Relaxed structures from a DFT study of Ca on Zr's site next to N on O's site in ZrO2 (P21/c)

They can include metastable forms and reference structures, such as a clean host or a free molecule. Learned potentials proposed many of the starting structures, and made any amorphous part.

A periodic cell (CaNO95Zr47, charge +3), relaxed in HSE06:
144
Lattice="-4.2653 -10.3944 -5.2491 4.2653 -10.3944 5.2491 -11.1837 5.1972 5.2491" pbc="T T T"
Zr -3.365 -10.153 -3.727
O -4.949 -9.068 -2.726
O -4.483 -11.735 -2.464
O -4.452 -6.52 -2.542
O -2.592 -14.683 -1.853
O -7.738 -9.484 -1.887
O -2.59 -9.443 -1.864
Zr -6.103 -5.483 -1.556
Zr -6.047 -10.606 -1.528
Zr -3.787 -13.21 -1.068
Zr -8.981 -8.034 -1.097
Zr -3.822 -7.998 -1.112
O -2.086 -17.323 -0.809
O -7.26 -12.063 -0.781
O -2.099 -12.081 -0.755
O -12.464 -6.857 -0.768
O -7.296 -6.888 -0.767
O -2.16 -6.734 -0.772
O -0.273 -3.946 -0.152
O -5.359 -14.324 -0.115
O -0.216 -14.289 -0.118
O -10.542 -9.129 -0.102
O -5.381 -9.131 -0.14
O -0.291 -9.071 -0.128
O -5.509 -3.973 -0.074
O -10.522 -3.927 -0.125
O -0.088 -19.37 0.004
O -4.923 -11.661 0.125
O -10.103 -6.48 0.126
O -4.94 -6.455 0.09
O 0.115 -1.335 0.172
O -3.045 -3.455 0.588
O -8.172 -8.747 0.735
O -3.018 -13.914 0.792
O -3.07 -8.653 0.76
O -13.236 -3.539 0.771
O -8.217 -3.524 0.791
Zr -1.338 -18.002 1.079
Zr -6.497 -12.775 1.095
Zr -1.36 -12.77 1.102
Zr -11.667 -7.58 1.11
Zr -6.504 -7.589 1.089
Zr -1.409 -7.494 1.081
Zr -11.614 -2.394 1.096
Zr -6.575 -2.403 1.181
Zr -1.267 -2.443 1.219
Zr 0.884 -15.449 1.413
Zr -4.265 -15.381 1.528
Zr -9.405 -10.159 1.542
Zr -4.264 -10.171 1.492
Zr 0.643 -10.038 1.504
Zr -9.412 -5.011 1.53
Zr -4.264 -4.976 1.535
Zr 0.936 -4.997 1.529
Zr -4.247 0.227 1.543
O -2.535 -0.945 1.742
O -2.558 -16.516 1.838
O -2.556 -11.276 1.825
O -2.567 -6.045 1.849
O -7.724 -11.327 1.879
O -7.751 -6.203 1.931
O -12.877 -6.122 1.868
O -7.699 -0.916 1.885
O -5.818 -14.259 2.505
O -10.973 -9.047 2.515
O -5.815 -9.044 2.488
O -0.831 -9.001 2.47
O -10.948 -3.896 2.516
O -5.82 -3.871 2.521
O -0.646 -3.867 2.522
O -5.826 1.331 2.516
O -0.565 -14.296 2.564
O -5.362 -11.723 2.736
O -5.342 -6.5 2.704
O -0.229 -6.512 2.736
O -10.461 -1.405 2.749
O -5.362 -16.925 2.751
O -10.504 -11.676 2.757
O -0.277 -11.715 2.769
O -10.529 -6.525 2.77
O -5.372 -1.329 2.766
O 1.899 -14.218 3.283
O 1.474 -9.542 3.283
O -3.437 -4.218 3.331
O -8.613 -14.686 3.389
O -3.471 -14.679 3.394
O -3.521 -9.502 3.393
O -8.579 -9.38 3.38
O -8.589 -4.286 3.368
O -8.621 0.918 3.42
Zr -6.935 -15.812 3.725
O 2.122 -12.224 3.738
Zr -12.083 -10.605 3.706
Zr -6.921 -10.612 3.693
Zr -1.868 -10.576 3.737
Zr -12.104 -5.408 3.707
Zr -6.926 -5.424 3.74
Zr -1.775 -5.404 3.742
Zr -11.895 -0.329 3.732
Zr -6.931 -0.215 3.767
Zr -9.775 -13.188 4.137
Zr -4.7 -13.219 4.139
Zr -4.655 -7.976 4.106
Zr 0.455 -8.02 4.139
Zr -9.849 2.409 4.13
Zr -9.835 -7.985 4.168
Zr -9.783 -2.89 4.16
Zr -4.683 -2.81 4.155
Zr 0.071 -13.179 4.27
O -2.973 -6.882 4.448
O -2.974 -12.115 4.481
O -8.146 -12.012 4.52
O -8.138 -1.718 4.481
O -8.231 -6.712 4.749
O -6.235 -9.116 5.11
O -1.108 -9.148 5.135
O -6.248 -3.95 5.12
O -10.954 -11.603 5.337
O -5.757 -6.494 5.291
O -0.697 -11.685 5.404
O -5.783 -11.649 5.361
O -0.659 -6.467 5.376
O -10.963 -6.425 5.424
O -10.918 -1.288 5.36
O -5.807 -1.268 5.389
O -9.038 -8.762 5.988
O -3.911 -8.711 6.001
O 1.251 -8.742 5.986
O -9.047 -3.659 6.02
O -3.894 -3.54 5.993
O -9.106 1.694 6.012
Zr -7.218 -7.739 6.261
Zr -2.219 -7.576 6.359
Zr -7.346 -2.387 6.352
Zr -5.062 -10.194 6.759
Zr -5.128 -4.99 6.761
O -3.439 -6.13 7.1
O -8.588 -0.933 7.089
O -8.587 -11.273 7.169
O -6.639 -9.184 7.741
O -6.587 -3.766 7.704
O -6.353 -6.593 7.822
N -8.705 -7.937 8.248
Ca -7.732 -5.147 9.019

A periodic cell (CaNO95Zr47, charge +2, net moment 1 μB), relaxed in HSE06:
144
Lattice="-4.2653 -10.3944 -5.2491 4.2653 -10.3944 5.2491 -11.1837 5.1972 5.2491" pbc="T T T"
Zr -3.361 -10.16 -3.728
O -4.945 -9.062 -2.724
O -4.49 -11.734 -2.477
O -4.46 -6.513 -2.521
O -2.596 -14.68 -1.855
O -7.733 -9.486 -1.895
O -2.587 -9.446 -1.859
Zr -6.043 -10.612 -1.537
Zr -6.097 -5.468 -1.545
Zr -3.799 -13.207 -1.086
Zr -8.972 -8.036 -1.104
Zr -3.824 -8.001 -1.109
O -2.086 -17.312 -0.801
O -7.259 -12.069 -0.789
O -2.109 -12.078 -0.762
O -12.439 -6.87 -0.775
O -7.297 -6.881 -0.761
O -2.169 -6.738 -0.763
O -5.363 -14.324 -0.124
O -0.213 -14.28 -0.117
O -10.53 -9.133 -0.109
O -5.384 -9.135 -0.138
O -0.287 -9.073 -0.13
O -5.476 -3.962 -0.094
O -10.518 -3.927 -0.125
O -0.236 -3.949 -0.14
O -0.101 -19.379 0.002
O -4.924 -11.662 0.123
O -10.09 -6.478 0.127
O -4.948 -6.462 0.108
O -8.167 -8.753 0.726
O -3.068 -3.507 0.667
O -3.023 -13.913 0.782
O -3.067 -8.664 0.76
O -13.24 -3.54 0.768
O -8.198 -3.535 0.781
Zr -1.327 -17.989 1.085
Zr -6.499 -12.775 1.094
Zr -1.363 -12.77 1.099
Zr -11.656 -7.58 1.107
Zr -6.506 -7.591 1.097
Zr -1.406 -7.495 1.081
Zr -11.623 -2.386 1.101
Zr -1.282 -2.439 1.147
Zr -6.545 -2.406 1.157
Zr 0.899 -15.407 1.444
Zr -4.26 -15.378 1.524
Zr -9.403 -10.162 1.536
Zr -4.264 -10.171 1.498
Zr 0.651 -10.046 1.503
Zr -9.407 -5.005 1.531
Zr -4.268 -4.977 1.537
Zr 0.933 -4.989 1.524
Zr -4.24 0.222 1.525
O -2.525 -0.935 1.727
O -2.559 -16.513 1.844
O -2.56 -11.285 1.831
O -7.721 -11.324 1.876
O -7.76 -6.212 1.943
O -12.859 -6.117 1.865
O -2.577 -6.072 1.866
O -7.695 -0.933 1.883
O -5.817 -14.259 2.5
O -10.968 -9.05 2.515
O -5.814 -9.052 2.492
O -0.825 -9.008 2.465
O -10.948 -3.889 2.513
O -5.827 -3.876 2.519
O -0.66 -3.861 2.498
O -5.819 1.326 2.508
O -0.594 -14.283 2.554
O -5.359 -16.926 2.749
O -5.367 -11.723 2.74
O -5.363 -6.516 2.726
O -0.225 -6.514 2.736
O -10.504 -11.679 2.761
O -0.262 -11.71 2.758
O -10.52 -6.526 2.771
O -10.477 -1.389 2.753
O -5.361 -1.335 2.755
N 2.445 -13.043 3.044
O 1.906 -14.274 3.278
O 1.489 -9.53 3.271
O -8.614 -14.687 3.395
O -3.473 -14.674 3.39
O -3.514 -9.499 3.395
O -8.57 -9.371 3.358
O -8.593 -4.279 3.37
O -3.461 -4.253 3.37
O -8.607 0.916 3.415
Zr -6.932 -15.812 3.725
Zr -12.08 -10.604 3.713
Zr -6.926 -10.61 3.7
Zr -1.855 -10.588 3.736
Zr -12.101 -5.411 3.707
Zr -1.778 -5.41 3.739
Zr -11.936 -0.292 3.73
Zr -6.934 -5.43 3.753
Zr -6.928 -0.222 3.757
Zr -9.79 -13.195 4.144
Zr -4.7 -13.219 4.142
O 2.189 -12.297 4.107
Zr -4.664 -7.984 4.121
Zr 0.465 -8.022 4.135
Zr -9.846 2.413 4.132
Zr 0.166 -13.189 4.23
Zr -9.827 -7.989 4.17
Zr -9.794 -2.873 4.156
Zr -4.685 -2.818 4.156
O -2.988 -12.099 4.486
O -8.15 -12.016 4.514
O -2.976 -6.889 4.458
O -8.143 -1.712 4.486
O -8.246 -6.702 4.774
O -1.102 -9.15 5.129
O -6.245 -9.112 5.123
O -6.251 -3.953 5.125
O -5.771 -6.498 5.311
O -5.787 -11.651 5.364
O -0.675 -11.694 5.382
O -10.953 -11.594 5.353
O -0.658 -6.467 5.375
O -10.971 -6.427 5.415
O -10.933 -1.281 5.36
O -5.809 -1.274 5.387
O -10.974 3.865 5.443
O -9.011 -8.806 5.952
O -3.905 -8.718 6.006
O 1.255 -8.735 5.983
O -9.049 -3.652 6.013
O -3.904 -3.527 6.006
O -9.077 1.681 6.012
Zr -7.246 -7.734 6.307
Zr -2.218 -7.576 6.358
Zr -7.354 -2.391 6.358
Zr -5.064 -10.198 6.766
Zr -5.134 -4.993 6.77
O -3.432 -6.122 7.096
O -8.59 -0.938 7.098
O -8.598 -11.295 7.17
O -6.627 -9.178 7.743
O -6.602 -3.777 7.713
O -6.317 -6.586 7.839
Ca -7.751 -5.205 9.042

A periodic cell (CaNO95Zr47, charge +1, net moment 2 μB), relaxed in HSE06:
144
Lattice="-4.2653 -10.3944 -5.2491 4.2653 -10.3944 5.2491 -11.1837 5.1972 5.2491" pbc="T T T"
Zr -3.354 -10.156 -3.72
O -4.944 -9.082 -2.72
O -4.476 -11.746 -2.461
O -4.495 -6.554 -2.523
O -7.751 -9.507 -1.875
O -2.59 -14.693 -1.842
O -2.6 -9.487 -1.845
O -2.675 -4.348 -1.827
Zr -6.095 -5.473 -1.553
Zr -6.045 -10.606 -1.535
Zr -3.791 -13.222 -1.072
Zr -8.971 -8.039 -1.104
Zr -3.827 -8.018 -1.104
O -2.085 -17.301 -0.792
O -7.251 -12.083 -0.805
O -2.105 -12.087 -0.776
O -12.45 -6.876 -0.782
O -7.283 -6.903 -0.772
O -2.119 -6.899 -0.796
O -5.378 -14.331 -0.121
O -0.207 -14.277 -0.117
O -10.539 -9.133 -0.117
O -5.396 -9.14 -0.126
O -0.255 -9.093 -0.118
O -5.424 -3.972 -0.123
O -10.507 -3.936 -0.119
O -0.272 -3.921 -0.124
O -0.088 -19.367 0.019
O -4.928 -11.663 0.127
O -10.094 -6.478 0.127
O -4.93 -6.465 0.101
O 0.144 -1.325 0.176
O -3.02 -3.398 0.655
O -3.05 -13.905 0.791
O -8.182 -8.726 0.752
O -3.084 -8.668 0.791
O -13.232 -3.544 0.78
O -8.181 -3.522 0.781
Zr -1.319 -17.977 1.091
Zr -6.495 -12.774 1.093
Zr -1.369 -12.768 1.09
Zr -11.66 -7.581 1.1
Zr -6.491 -7.583 1.093
Zr -1.385 -7.538 1.081
Zr -11.607 -2.383 1.112
Zr -6.506 -2.383 1.115
Zr -1.254 -2.449 1.214
Zr -4.271 -15.384 1.533
Zr 0.922 -15.378 1.517
Zr -9.404 -10.158 1.536
Zr -4.264 -10.18 1.514
Zr 0.735 -10.078 1.525
Zr -9.398 -4.991 1.53
Zr -4.235 -4.957 1.502
Zr 0.936 -5.006 1.52
Zr -4.233 0.205 1.505
O -2.498 -0.906 1.733
O -2.578 -16.513 1.84
O -2.576 -11.289 1.826
O -2.536 -6.036 1.809
O -7.71 -11.307 1.856
O -7.731 -6.168 1.9
O -12.856 -6.118 1.857
O -7.694 -0.911 1.855
O -5.827 -14.255 2.504
O -0.721 -14.287 2.493
O -10.968 -9.044 2.511
O -5.819 -9.044 2.502
O -0.793 -9.047 2.463
O -10.948 -3.879 2.52
O -5.803 -3.864 2.488
O -0.643 -3.878 2.529
O -5.823 1.323 2.501
O -0.302 -11.752 2.744
O -5.369 -11.726 2.744
O -5.337 -6.504 2.702
O -0.226 -6.529 2.746
O -5.362 -1.331 2.739
O -5.367 -16.935 2.756
O -10.493 -11.668 2.76
O -10.512 -6.523 2.764
O -10.502 -1.351 2.755
O 1.506 -9.494 3.321
O -3.45 -4.252 3.349
O -8.619 -14.69 3.403
O -3.498 -14.699 3.409
O -3.513 -9.518 3.415
O -8.588 -9.406 3.387
O -8.599 -4.261 3.373
O -8.639 0.915 3.415
O 2.176 -12.233 3.536
Zr -6.939 -15.816 3.731
Zr -12.064 -10.601 3.735
Zr -6.923 -10.611 3.703
Zr -1.823 -10.614 3.733
Zr -12.086 -5.415 3.715
Zr -6.921 -5.406 3.717
Zr -1.776 -5.417 3.735
Zr -12.096 -0.229 3.722
Zr -6.935 -0.215 3.735
Zr 0.263 -13.31 4.101
Zr -4.697 -13.222 4.148
Zr -4.657 -7.994 4.112
Zr -9.823 -2.832 4.15
Zr -4.681 -2.812 4.14
Zr -9.884 2.409 4.129
Zr -9.783 -13.172 4.159
Zr -9.831 -7.99 4.176
Zr 0.461 -8.014 4.151
O -2.967 -6.905 4.431
O -2.985 -12.107 4.473
O -8.117 -12.049 4.487
O -8.146 -1.695 4.477
O -8.203 -6.738 4.668
O -6.247 -9.117 5.124
O -1.111 -9.15 5.13
O -6.246 -3.938 5.106
O -5.756 -6.471 5.288
O -0.637 -11.699 5.351
O -10.945 -11.598 5.363
O -5.779 -11.648 5.369
O -0.671 -6.464 5.382
O -10.966 -6.428 5.397
O -10.956 -1.261 5.368
O -5.802 -1.264 5.371
O -9.015 -8.748 6.009
O -3.935 -8.693 6.025
O 1.244 -8.718 6.008
O -9.034 -3.626 6.02
O -3.903 -3.515 5.997
O -9.098 1.687 6.016
Zr -7.223 -7.684 6.269
Zr -7.347 -2.377 6.347
Zr -2.225 -7.588 6.358
Zr -5.105 -10.195 6.793
Zr -5.12 -4.982 6.766
O -8.576 -11.311 7.098
O -3.412 -6.098 7.078
O -8.579 -0.931 7.097
N -8.945 -6.7 7.596
O -6.584 -3.754 7.705
O -6.708 -9.111 7.759
O -6.253 -6.578 7.835
Ca -7.702 -5.155 9.036

A periodic cell (CaNO95Zr47, charge +3), relaxed in DD-r2SCAN (20.6% exact exchange):
144
Lattice="-4.2734 -10.3983 -5.2344 4.2734 -10.3983 5.2344 -11.1317 5.1992 5.2344" pbc="T T T"
Zr -3.37 -10.165 -3.717
O -4.951 -9.07 -2.714
O -4.472 -11.741 -2.465
O -4.438 -6.526 -2.534
O -7.736 -9.51 -1.865
O -2.608 -14.715 -1.826
O -2.604 -9.47 -1.837
Zr -6.087 -5.482 -1.55
Zr -6.032 -10.607 -1.523
Zr -3.782 -13.211 -1.067
Zr -8.959 -8.035 -1.094
Zr -3.815 -7.999 -1.106
O -2.064 -17.358 -0.827
O -7.224 -12.09 -0.796
O -2.079 -12.111 -0.772
O -12.41 -6.886 -0.785
O -7.257 -6.919 -0.787
O -2.146 -6.751 -0.778
O -5.35 -14.334 -0.11
O -0.222 -14.3 -0.111
O -10.518 -9.136 -0.096
O -5.369 -9.14 -0.133
O -0.295 -9.078 -0.12
O -5.497 -3.979 -0.068
O -10.499 -3.932 -0.12
O -0.28 -3.95 -0.148
O -0.093 -19.385 0.008
O -4.899 -11.666 0.119
O -10.063 -6.483 0.12
O -4.918 -6.457 0.089
O 0.131 -1.339 0.165
O -3.042 -3.458 0.601
O -8.157 -8.735 0.746
O -3.024 -13.895 0.812
O -3.072 -8.637 0.782
O -13.21 -3.521 0.789
O -8.206 -3.503 0.808
Zr -1.327 -18.015 1.078
Zr -6.471 -12.787 1.092
Zr -1.348 -12.784 1.1
Zr -11.626 -7.59 1.108
Zr -6.477 -7.601 1.086
Zr -1.395 -7.505 1.082
Zr -11.573 -2.401 1.093
Zr -6.551 -2.411 1.182
Zr -1.26 -2.449 1.209
Zr 0.89 -15.459 1.412
Zr -4.246 -15.395 1.523
Zr -9.371 -10.17 1.538
Zr -4.242 -10.184 1.489
Zr 0.651 -10.055 1.504
Zr -9.38 -5.019 1.525
Zr -4.244 -4.987 1.532
Zr 0.939 -5.005 1.525
Zr -4.231 0.219 1.54
O -2.509 -0.933 1.72
O -2.521 -16.497 1.811
O -2.515 -11.256 1.8
O -12.816 -6.105 1.845
O -2.533 -6.032 1.83
O -7.678 -11.315 1.858
O -7.708 -6.191 1.909
O -7.646 -0.888 1.854
O -5.797 -14.266 2.503
O -10.938 -9.051 2.516
O -5.79 -9.049 2.485
O -0.819 -9.008 2.473
O -10.914 -3.895 2.514
O -5.798 -3.874 2.519
O -0.64 -3.868 2.519
O -5.806 1.331 2.516
O -0.561 -14.307 2.562
O -5.327 -16.936 2.737
O -10.454 -11.683 2.748
O -5.326 -11.733 2.722
O -5.31 -6.509 2.696
O -0.206 -6.521 2.723
O -10.411 -1.404 2.734
O -0.249 -11.732 2.757
O -10.479 -6.531 2.756
O -5.338 -1.335 2.755
O 1.902 -14.228 3.28
O 1.471 -9.576 3.293
O -3.428 -4.244 3.344
O -8.592 -14.716 3.402
O -3.466 -14.714 3.405
O -3.515 -9.54 3.412
O -8.548 -9.396 3.382
O -8.564 -4.306 3.37
O -8.602 0.891 3.432
Zr -6.897 -15.815 3.714
Zr -12.032 -10.609 3.698
Zr -6.882 -10.613 3.682
Zr -1.841 -10.581 3.73
Zr -12.053 -5.408 3.699
Zr -6.888 -5.423 3.73
Zr -1.751 -5.405 3.732
Zr -11.844 -0.325 3.721
O 2.155 -12.249 3.782
Zr -6.895 -0.212 3.757
Zr -9.736 -13.192 4.127
Zr -4.669 -13.222 4.125
Zr -4.623 -7.98 4.095
Zr 0.472 -8.024 4.128
Zr -9.74 -2.888 4.147
Zr -4.654 -2.808 4.146
Zr -9.805 2.415 4.12
Zr -9.793 -7.985 4.156
Zr 0.088 -13.186 4.259
O -2.922 -12.154 4.443
O -2.927 -6.912 4.416
O -8.08 -1.742 4.448
O -8.091 -12.035 4.492
O -8.186 -6.719 4.73
O -1.092 -9.155 5.128
O -6.203 -9.123 5.098
O -6.215 -3.956 5.112
O -5.734 -11.653 5.339
O -10.894 -11.611 5.319
O -5.715 -6.497 5.277
O -10.856 -1.29 5.339
O -0.669 -11.688 5.388
O -0.625 -6.472 5.355
O -10.906 -6.429 5.401
O -5.761 -1.269 5.37
O -8.997 -8.752 5.982
O -3.894 -8.69 6.007
O 1.255 -8.725 5.989
O -9.003 -3.652 6.016
O -3.874 -3.522 5.998
O -9.072 1.714 6.016
Zr -7.176 -7.742 6.246
Zr -2.185 -7.586 6.342
Zr -7.298 -2.395 6.336
Zr -5.024 -10.202 6.739
Zr -5.089 -4.997 6.746
O -8.522 -11.265 7.14
O -3.385 -6.111 7.062
O -8.519 -0.915 7.051
O -6.595 -9.181 7.722
O -6.545 -3.767 7.69
O -6.306 -6.594 7.803
N -8.647 -7.942 8.246
Ca -7.678 -5.155 9.002

A periodic cell (CaNO95Zr47, charge +2, net moment 1 μB), relaxed in DD-r2SCAN (20.6% exact exchange):
144
Lattice="-4.2734 -10.3983 -5.2344 4.2734 -10.3983 5.2344 -11.1317 5.1992 5.2344" pbc="T T T"
Zr -3.365 -10.168 -3.72
O -4.945 -9.061 -2.713
O -4.478 -11.737 -2.478
O -4.445 -6.514 -2.515
O -7.729 -9.507 -1.875
O -2.609 -14.707 -1.83
O -2.599 -9.467 -1.835
Zr -6.028 -10.609 -1.533
Zr -6.08 -5.464 -1.54
Zr -3.792 -13.206 -1.086
Zr -8.95 -8.033 -1.102
Zr -3.815 -7.998 -1.104
O -2.065 -17.34 -0.819
O -7.224 -12.092 -0.804
O -2.088 -12.104 -0.779
O -12.386 -6.893 -0.792
O -7.259 -6.903 -0.779
O -2.155 -6.751 -0.77
O -5.353 -14.33 -0.119
O -0.217 -14.288 -0.111
O -10.505 -9.137 -0.103
O -5.371 -9.14 -0.133
O -0.29 -9.078 -0.124
O -5.463 -3.965 -0.089
O -0.24 -3.95 -0.137
O -10.494 -3.929 -0.121
O -0.105 -19.391 0.004
O -4.899 -11.663 0.116
O -10.049 -6.478 0.12
O -4.925 -6.461 0.105
O -8.15 -8.739 0.735
O -3.064 -3.499 0.68
O -3.027 -13.894 0.799
O -3.067 -8.647 0.778
O -13.212 -3.521 0.784
O -8.184 -3.516 0.794
Zr -1.316 -17.999 1.083
Zr -6.472 -12.784 1.091
Zr -1.351 -12.78 1.096
Zr -11.614 -7.587 1.104
Zr -6.479 -7.599 1.093
Zr -1.391 -7.503 1.08
Zr -11.581 -2.39 1.097
Zr -1.274 -2.44 1.14
Zr -6.519 -2.411 1.156
Zr 0.905 -15.415 1.442
Zr -4.24 -15.388 1.518
Zr -9.369 -10.169 1.531
Zr -4.242 -10.18 1.493
Zr 0.661 -10.058 1.501
Zr -9.374 -5.009 1.526
Zr -4.248 -4.985 1.534
Zr 0.936 -4.994 1.519
Zr -4.223 0.217 1.521
O -2.498 -0.918 1.707
O -2.523 -16.493 1.817
O -2.522 -11.264 1.806
O -12.798 -6.098 1.842
O -2.543 -6.054 1.846
O -7.675 -11.309 1.854
O -7.717 -6.199 1.924
O -7.644 -0.906 1.854
O -5.795 -14.262 2.498
O -10.931 -9.051 2.514
O -5.788 -9.053 2.487
O -0.812 -9.011 2.466
O -10.912 -3.886 2.51
O -5.805 -3.876 2.517
O -0.653 -3.86 2.495
O -5.798 1.33 2.506
O -0.587 -14.288 2.551
O -5.324 -16.934 2.735
O -10.454 -11.683 2.75
O -5.33 -11.729 2.725
O -0.239 -11.721 2.746
O -5.33 -6.52 2.716
O -0.202 -6.52 2.722
O -10.425 -1.386 2.737
O -5.325 -1.337 2.744
O -10.471 -6.528 2.758
N 2.455 -13.048 3.048
O 1.914 -14.283 3.278
O 1.49 -9.554 3.276
O -8.59 -14.711 3.405
O -3.465 -14.701 3.398
O -3.506 -9.53 3.408
O -8.536 -9.381 3.358
O -8.566 -4.293 3.37
O -3.45 -4.275 3.38
O -8.584 0.895 3.424
Zr -6.893 -15.811 3.714
Zr -12.028 -10.604 3.704
Zr -6.886 -10.608 3.689
Zr -1.829 -10.589 3.728
Zr -12.049 -5.408 3.698
Zr -6.896 -5.425 3.742
Zr -1.753 -5.406 3.728
Zr -11.883 -0.285 3.718
Zr -6.891 -0.215 3.747
Zr -9.75 -13.195 4.132
Zr -4.668 -13.218 4.128
O 2.205 -12.307 4.115
Zr -4.63 -7.983 4.108
Zr 0.482 -8.021 4.123
Zr -9.75 -2.868 4.142
Zr -4.655 -2.813 4.145
Zr -9.799 2.42 4.12
Zr 0.183 -13.192 4.219
Zr -9.785 -7.986 4.158
O -2.929 -6.914 4.426
O -2.939 -12.13 4.45
O -8.095 -12.034 4.487
O -8.084 -1.731 4.454
O -8.201 -6.703 4.758
O -1.084 -9.154 5.12
O -6.21 -9.116 5.109
O -6.217 -3.955 5.116
O -5.739 -11.652 5.342
O -10.892 -11.599 5.334
O -5.727 -6.497 5.294
O -10.87 -1.28 5.339
O -0.648 -11.693 5.366
O -0.624 -6.467 5.352
O -10.913 -6.428 5.393
O -5.762 -1.272 5.368
O -10.91 3.867 5.419
O -8.968 -8.796 5.944
O -3.885 -8.696 6.009
O 1.261 -8.717 5.984
O -9.004 -3.642 6.006
O -3.882 -3.507 6.008
O -9.04 1.703 6.014
Zr -7.2 -7.735 6.29
Zr -2.182 -7.583 6.339
Zr -7.304 -2.396 6.341
Zr -5.023 -10.204 6.744
Zr -5.094 -4.997 6.753
O -8.532 -11.286 7.139
O -3.378 -6.102 7.058
O -8.521 -0.918 7.06
O -6.581 -9.175 7.722
O -6.559 -3.776 7.697
O -6.266 -6.586 7.818
Ca -7.695 -5.211 9.022

A periodic cell (CaNO95Zr47, charge +1, net moment 2 μB), relaxed in DD-r2SCAN (20.6% exact exchange):
144
Lattice="-4.2734 -10.3983 -5.2344 4.2734 -10.3983 5.2344 -11.1317 5.1992 5.2344" pbc="T T T"
Zr -3.36 -10.163 -3.708
O -4.946 -9.077 -2.706
O -4.464 -11.746 -2.46
O -4.483 -6.553 -2.518
O -7.75 -9.529 -1.851
O -2.607 -14.719 -1.814
O -2.616 -9.511 -1.815
O -2.683 -4.359 -1.806
Zr -6.031 -10.601 -1.529
Zr -6.079 -5.465 -1.545
Zr -3.786 -13.217 -1.069
Zr -8.95 -8.033 -1.1
Zr -3.82 -8.012 -1.099
O -2.064 -17.329 -0.807
O -7.215 -12.107 -0.821
O -2.082 -12.114 -0.793
O -12.398 -6.898 -0.796
O -7.245 -6.925 -0.79
O -2.098 -6.919 -0.809
O -5.37 -14.335 -0.114
O -0.213 -14.284 -0.108
O -10.515 -9.135 -0.109
O -5.385 -9.142 -0.119
O -0.26 -9.097 -0.107
O -5.414 -3.97 -0.114
O -10.485 -3.936 -0.111
O -0.277 -3.921 -0.118
O -0.094 -19.376 0.025
O -4.905 -11.662 0.122
O -10.055 -6.476 0.123
O -4.908 -6.46 0.099
O -3.018 -3.385 0.671
O -3.057 -13.881 0.812
O -8.168 -8.707 0.766
O -3.089 -8.642 0.815
O -13.207 -3.519 0.801
O -8.17 -3.5 0.797
Zr -1.31 -17.985 1.091
Zr -6.469 -12.781 1.092
Zr -1.36 -12.775 1.09
Zr -11.62 -7.586 1.1
Zr -6.465 -7.588 1.091
Zr -1.375 -7.542 1.082
Zr -11.567 -2.384 1.111
Zr -6.483 -2.386 1.115
Zr -1.247 -2.447 1.207
Zr -4.254 -15.391 1.529
Zr 0.924 -15.386 1.516
Zr -9.37 -10.163 1.532
Zr -4.246 -10.185 1.511
Zr 0.737 -10.087 1.528
Zr -9.367 -4.994 1.527
Zr -4.216 -4.961 1.5
Zr 0.936 -5.008 1.518
Zr -4.217 0.203 1.503
O -2.47 -0.884 1.712
O -2.543 -16.489 1.815
O -7.663 -11.287 1.834
O -2.539 -11.262 1.801
O -12.794 -6.095 1.836
O -2.501 -6.012 1.786
O -7.647 -0.885 1.83
O -7.688 -6.151 1.882
O -5.807 -14.255 2.505
O -0.713 -14.287 2.494
O -10.933 -9.043 2.512
O -5.797 -9.042 2.501
O -0.784 -9.045 2.466
O -10.915 -3.875 2.521
O -5.783 -3.86 2.488
O -0.638 -3.871 2.528
O -5.803 1.329 2.502
O -5.333 -16.94 2.744
O -0.284 -11.755 2.735
O -5.334 -11.729 2.731
O -5.303 -6.506 2.693
O -0.205 -6.531 2.734
O -10.453 -1.349 2.744
O -5.329 -1.331 2.73
O -10.444 -11.671 2.751
O -10.464 -6.525 2.755
O 1.501 -9.519 3.333
O -8.599 -14.716 3.416
O -3.492 -14.726 3.42
O -3.508 -9.546 3.43
O -8.559 -9.418 3.393
O -8.573 -4.275 3.378
O -3.443 -4.274 3.362
O -8.615 0.897 3.425
O 2.195 -12.245 3.568
Zr -6.902 -15.813 3.722
Zr -12.015 -10.599 3.727
Zr -6.885 -10.608 3.695
Zr -1.802 -10.61 3.728
Zr -12.035 -5.409 3.709
Zr -6.884 -5.398 3.709
Zr -1.753 -5.41 3.726
Zr -12.045 -0.221 3.713
Zr -6.899 -0.207 3.728
Zr 0.28 -13.306 4.096
Zr -9.743 -13.171 4.149
Zr -4.668 -13.219 4.136
Zr -4.626 -7.991 4.101
Zr 0.476 -8.01 4.142
Zr -9.78 -2.826 4.14
Zr -4.652 -2.805 4.131
Zr -9.839 2.419 4.12
Zr -9.789 -7.986 4.167
O -2.94 -12.135 4.439
O -2.921 -6.929 4.399
O -8.09 -1.713 4.45
O -8.06 -12.071 4.457
O -8.158 -6.741 4.654
O -1.095 -9.151 5.124
O -6.214 -9.12 5.115
O -6.213 -3.939 5.1
O -0.61 -11.697 5.336
O -10.885 -11.6 5.345
O -5.733 -11.647 5.35
O -5.714 -6.469 5.273
O -10.894 -1.258 5.35
O -0.639 -6.462 5.362
O -10.905 -6.428 5.383
O -5.756 -1.26 5.354
O -10.972 3.877 5.405
O -8.975 -8.735 6.006
O -3.916 -8.67 6.028
O 1.245 -8.694 6.014
O -8.991 -3.617 6.02
O -3.884 -3.49 6.002
O -9.063 1.711 6.022
Zr -7.18 -7.686 6.257
Zr -2.192 -7.592 6.342
Zr -7.299 -2.38 6.333
Zr -5.065 -10.199 6.774
Zr -5.08 -4.984 6.751
O -3.359 -6.075 7.041
O -8.508 -11.292 7.065
O -8.512 -0.909 7.062
N -8.888 -6.717 7.608
O -6.663 -9.107 7.743
O -6.543 -3.751 7.692
O -6.203 -6.576 7.816
Ca -7.647 -5.157 9.02
